DFT results

We ran rigid-ion Morse (force field) on hexagonal BaTiO3 in P63/mmc and found that its minimum optical phonon frequency ω_min at the Γ point (imaginary modes negative) is 69.04 cm^-1.

When alpha-GeTe is calculated with optB88-vdW, the minimum optical phonon frequency ω_min at the Γ point (imaginary modes negative) is 96.25 cm^-1.

We ran GFN1-xTB (tight binding) on tetragonal ordered In0.5Ga0.5N in #115 (uniaxial strain ∥ [001]: +4.5%) and found that its minimum optical phonon frequency ω_min at the Γ point (imaginary modes negative) is 103.7 cm^-1.

We ran PBEsol on B11 AgZr (ε_biax = -0.5% in the (100) plane) and found that its minimum optical phonon frequency ω_min at the Γ point (imaginary modes negative) is 128.9 cm^-1.

We ran PBEsol on AlB2-type VB2 in P6/mmm (+1.6% uniaxial strain along [1-100]) and found that its minimum optical phonon frequency ω_min at the Γ point (imaginary modes negative) is 468.1 cm^-1.

When trigonal CdSeTeZn in #156 (uniaxial strain ∥ [11-20]: +1.6%) is calculated with PBE+D3, the minimum optical phonon frequency ω_min at the Γ point (imaginary modes negative) is -55.27 cm^-1.

When cubic TaCo3 intermetallic in #221 (in the TaRu3 lattice) is calculated with PBE, the minimum optical phonon frequency ω_min at the Γ point (imaginary modes negative) is 95.71 cm^-1.

When B20 CoSi (ε_biax = -1% in the (001) plane) is calculated with PBE, the minimum optical phonon frequency ω_min at the Γ point (imaginary modes negative) is 193.6 cm^-1.

We ran PBEsol on ScInGaN3 in P3m1 and found that its minimum optical phonon frequency ω_min at the Γ point (imaginary modes negative) is 110.2 cm^-1, its mean electronic dielectric constant ε∞ is 9.442 and its polarization-averaged long-wavelength refractive index is 3.073.

When tetragonal magnesium tin cadmium sulfide (Mg2SnCdS4) in #123 is calculated with MACE-MPA-0 (machine-learned potential), the minimum optical phonon frequency ω_min at the Γ point (imaginary modes negative) is -36.12 cm^-1.

When SiO2 in Fd-3m (+1.2% uniaxial strain along [111]) is calculated with LDA, the minimum optical phonon frequency ω_min at the Γ point (imaginary modes negative) is -92.24 cm^-1.

When a two-dimensional crystal of tungsten sulfide (WS2) (+1% in-plane biaxial strain) is calculated with SevenNet-0+D3(BJ) (machine-learned potential), the minimum optical phonon frequency ω_min at the Γ point (imaginary modes negative) is 211.6 cm^-1.

When rhombohedral ordered In0.5Ga0.5Se in #160 (in the InGaS2 lattice) is calculated with PBE+D3(BJ), the minimum optical phonon frequency ω_min at the Γ point (imaginary modes negative) is 45.80 cm^-1.

We ran PBEsol on tetragonal lead scandium tantalum oxide (Pb2ScTaO6) in #123 (in the Ba2ScTaO6 lattice) and found that its minimum optical phonon frequency ω_min at the Γ point (imaginary modes negative) is -154.8 cm^-1.

When rhombohedral lanthanum tungsten sulfide (La2WS6) in #148 is calculated with PET-OMAD-S (machine-learned potential), the minimum optical phonon frequency ω_min at the Γ point (imaginary modes negative) is -28.00 cm^-1.

We ran PBE on Ga2PSb in R3m and found that its minimum optical phonon frequency ω_min at the Γ point (imaginary modes negative) is 56.90 cm^-1.